At the r2SCAN ΔSCF on r2SCAN+rVV10 geometries level, a Ta atom (bonded to 5 Cl, and to N of the surface) of intact adsorbed TaCl5 on β-Si3N4(0001) (6.0 NH2/nm², 6.0 NH/nm²) (θ = 0.67 nm⁻²) (remark: not checked against measurements; a bond of the surface opens; less sure for a transition metal in a compound) shows an initial-state Ta 4f7/2 chemical shift referenced to Ta bonded to 5 Cl atoms in the free TaCl5 molecule of -2.59 eV.
According to r2SCAN ΔSCF on r2SCAN+rVV10 geometries, a Ta atom (bonded to 5 Cl, and to O of the surface) of intact adsorbed TaCl5 on bare non-crystalline InGaZnO4 (θ = 0.86 nm⁻²) (remark: not checked against measurements; one small patch, and a learned potential made the glass; partly dissociated, with a bond stretched by over 18%; a bond of the surface opens; less sure for a transition metal in a compound) has an initial-state Ta 4f7/2 chemical shift referenced to Ta bonded to 5 Cl atoms in the free TaCl5 molecule of -0.11 eV.